First-principles data

When the (010) surface of Co3PdNi6 [P21/m] (5.2 Å film) is calculated with r2SCAN, the magnetization M is 1.1 μB/atom.

We ran LAK on In$_{2}$MnHfTiS$_{6}$ [C2, monoclinic] and found that its magnetization M is 0.5 μB/atom.

When Fe$_{2}$PtAu [P4/mmm, tetragonal] is calculated with PBEsol, the magnetization M is 1.5 μB/atom.

When a CsMnBiCl$_{6}$(11$\bar{2}$0) slab [P312, trigonal] (10.2 Å thick layer) is calculated with HSE06, the magnetization M is 0.6 μB/atom.